Computed values

B3LYP-D4/C-PCM with 12 explicit outer waters gives [Fe(C$_4$H$_2$O$_4$)(H$_2$O)$_4$]+ in water (octahedral, sextet, ligand bound by 2 carboxyl O; ligand, in any protonation state: maleate) a mean Fe–O_carboxyl distance of 1.940 Å, an average Fe–OH₂ bond length of 2.080 Å, a total number of HBs donated to the outer solvating waters of 7 and a H-bond count with outer waters (solute as acceptor) of 4.